Simulation summary

When BiAc₄O₄Br (Cmmm) is calculated with r²SCAN+rVV10, the magnetic moment is 0.0 μB/atom.

When Rb₂NiFeO₄ (Pc) is calculated with r²SCAN+U, the magnetic moment is 0.2 μB/atom.